DFT results

Compound, Functional, Remark, Energy of the surface-bond-breaking configuration relative to the lowest-energy intact configuration [eV]
4 Al atoms clustered on an α-cristobalite SiO2(101) surface having 4.9 single surface hydroxyls (one OH per Si) per nm², r2SCAN+rVV10, "this method missed its lab check; reactions weren't searched for, so a lower one may exist", -0.42